formula  case  method  remark  ΔE_ads (negative for stable adsorption) [eV]  adsorption energy relative to that on the clean surface (positive = destabilized) [eV]
Ru(EtCp)(dmpd) adsorbed on Ru(10-15) precovered with 1.2 dmpd per nm²  1.69 nm² cell, dmpd: 2,4-dimethylpentadienyl  r²SCAN+rVV10//rev-vdW-DF2  the same calculation in rev-vdW-DF2 missed its lab check on clean surfaces  -2.69  2.01